Computed values

UCoSiC (P4/nmm)
functional: r2SCAN
ΔHf: -0.46 eV/atom

Ba1 Er1 Li1 S3 (Cmcm)
functional: r²SCAN shifted to the HSE06 gap
remark: 4f levels left out
threshold energy for direct absorption of 1 per micrometer: 3.27 eV
calculated excess of the optical onset over the energy gap: 0.54 eV
threshold energy for direct absorption of 10 per micrometer: 4.37 eV
linear absorption coefficient (direct transitions, 589 nm): 0.00 per μm
limiting efficiency of a 0.5-micrometre-thick solar cell based on the direct absorption spectrum: 2.2 %

Bi1 La5 Ru2 (I4/mcm)
functional: r2SCAN
principal EFG component Vzz at the Ru site: -7.32 ×10²¹ V/m²
electric field gradient asymmetry η at the ruthenium nucleus: 0.50
absolute value of the nuclear quadrupole coupling constant of ruthenium: 81.4 MHz
frequency of the uppermost Ru NQR line: 23.4 MHz
principal EFG component Vzz at the Bi site: -10.4 ×10²¹ V/m²
electric field gradient asymmetry η at the bismuth nucleus: 0.00

Al11 Ru1 Y1 (C2/m)
functional: r2SCAN
number of electrons in occupied 4d states per Y atom: 2.2
occupied Y 4d band center relative to the Fermi level: -2.63 eV
number of electrons in occupied 4d states per Ru atom: 7.7
occupied Ru 4d band center relative to the Fermi level: -3.05 eV
number of electrons in occupied 3p states per Al atom: 2.1
occupied Al 3p band center relative to the Fermi level: -4.41 eV

In1 Rh4 Sb3 (Pm)
functional: r2SCAN
shortest Rh–Sb bond length: 2.59 Å
shortest Rh–In bond length: 2.67 Å

Au1 Pd2 Rh1 (R-3m)
functional: r2SCAN
g(EF): 0.93 per eV per atom

Ac1 Ca1 Mg2 (Fm-3m)
functional: r2SCAN
shortest Ac–Mg bond length: 3.52 Å
shortest Ca–Mg bond length: 3.52 Å

Ac1 Cs1 O8 S2 (P21/m)
functional: r²SCAN shifted to the HSE06 gap
refractive index at 589 nm for light polarized at 8° to a: 1.63
real part of the refractive index for E ∥ b at 589 nm: 1.64
n (λ = 589 nm, E nearly ⊥ ab): 1.64

Ce2 Ni3 Si5 (Ibam)
functional: r2SCAN
V/N: 15.6 Å³ per atom

Ba2 Bi1 Cu2 S5 (C2/m)
functional: r2SCAN
spectral width of the indefinite-permittivity range: 0.49 eV
mean interband ε″ (800–2500 nm): 3.6

F10 O1 Re1 Sb1 (Cmmm)
functional: r²SCAN+rVV10
c-axis electron effective mass: 33 m_0

FeTaO4 (iron orthotantalate) (Cmm2)
functional: r²SCAN+U
c-axis electron effective mass: 2.3 m_0
me* along a: 3.6 m_0
me*[010]: 3.6 m_0